DFT results

## TaNi3 (space group Pmmn)
r²SCAN+rVV10 results
shear modulus: 93 GPa
E-modulus: 249 GPa

## Cu$_{8}$Ge (space group I4/mmm, no. 139)
r2SCAN meta-GGA results
shear modulus: 48 GPa
E-modulus: 130 GPa

## SbBF$_{8}$ (space group P2$_{1}$/c, no. 14)
r²SCAN+rVV10 results
shear modulus: 7 GPa
E-modulus: 18 GPa

## Pb2AsTe4 (space group C2/m)
r²SCAN+rVV10 results
shear modulus: 7 GPa
E-modulus: 20 GPa